First-principles data

| Crystal | Space group | Theory | D(E) averaged from about 0.2 eV below to about 0.2 eV above EF [states/eV per atom] |
|---|---|---|---|
| NbMo5PtIr | Pmm2, #25 | MN15-L | 1.141 |